Calculated properties

CaSiN2 (space group I-42d)
functional: LDA
remark: doubtful: it includes the strain energy of another functional's geometry
enthalpy of formation: -1.6 eV per atom